Simulation summary

Calculations on GeSnO4 [Cmmm] with GW (G0W0@LDA) yield a theoretical energy gap of 2.86 eV.